Simulation summary

Cu3Mn (R-3m); DFT (PBEsol) (remark: not the ground state); volume per atom: 11.8 A^3/atom
W2IrCo (P4/mmm); r2SCAN+SOC; volume per atom: 13.9 A^3/atom
InGaPSb (Pmm2); N12; volume per atom: 26.6 A^3/atom
GeSi2 (P-3m1), ε_biax = +1.5% in the (0001) plane; DFT (PBEsol); volume per atom: 21.3 A^3/atom